{"formula": "Co3 Ir2", "sg": "Immm", "xc": "DFT-LDA", "magnetic moment per atom [μB/atom]": 0.87}